We ran ωB97X-D3(BJ) on the gas-phase protolysis SiH(N(CH3)2)3 + N2H4 → Si(N(CH3)2)3(NHNH2) + H2 and found that its bond length r(Si–H) (reactant 1, reacting bond) is 1.49 Å, its MBO of the reacting Si–H bond in reactant 1 is 0.97, its q_Hirshfeld(Si) in the first reactant is 0.41 e, its reacting H-N bond distance in reactant 2 is 1.02 Å and its Mayer's bond order for the reacting hydrogen-nitrogen bond in the second-listed reactant is 0.99.
We ran ωB97X-D3(BJ) on SiH₂(CH₃)₂ + AlH₃ → SiH₃CH₃ + AlH₂(CH₃) (gas-phase ligand exchange) and found that its d(Si–H) of the new bond in the first product is 1.49 Å, its Si–H Mayer bond order in the first product (new bond) is 0.95, its Hirshfeld atomic charge of silicon in product 1 is 0.31 e, its new Al–C bond length in the second product is 1.95 Å, its Mayer bond index for the Al-C bond formed in the second product is 1.07 and its Hirshfeld charge on Al in the second product is 0.52 e.